C2 Hf1 N2 Ti1 V2 in P4/mmm, no. 123, 2/2 superlattice by GGA-PBE (remark: doubtful: it includes the strain energy of another functional's geometry) -> formation energy from the elements -0.88 eV per atom
As1 Br1 V1, 2D form, parallel-stacked bilayer, As on top of Br by PBE+D3(BJ) -> density of electronic states g(E) within roughly 0.2 eV on either side of the Fermi level 0.625 states/eV per atom, spin polarization around the Fermi energy -23.77 %, maximum local spin moment 0.779 μB, interlayer binding energy of the bilayer 0.395 J/m²
Al1 Bi2 O6 Sc1 in R3, no. 146, 1/1 superlattice by SevenNet-0 (machine-learned potential) -> cell volume per atom 12.7 Å³/atom
S1 Se2 Te1 Zn4 in Pm, no. 6, 1/1 superlattice by SevenNet-l3i5 (machine-learned potential) -> Voigt–Reuss–Hill shear modulus 19.34 GPa, E_VRH 51.90 GPa, largest normal-mode wavenumber at the simulation cell's Brillouin-zone center 278.9 cm-1